{"compound": "bulk CuCl2", "space_group": "C2/m", "system": "etch reaction CuCl2(s) + 2 CH3OH(g) → Cu(OCH3)2(g) + 2 HCl(g)", "method": "RPBE//r²SCAN+rVV10", "remark": "only r2SCAN+rVV10 has a lab check's verdict", "overall reaction energy, normalized per atom removed [eV]": 1.87}